First-principles data

compound & space group & theory & alloy formation enthalpy from the P213 parent compounds PtGeTe and PtGeS [meV per atom] \\
\hline
Pt2Ge2TeS & P2_1 & GAM & 51.86 \\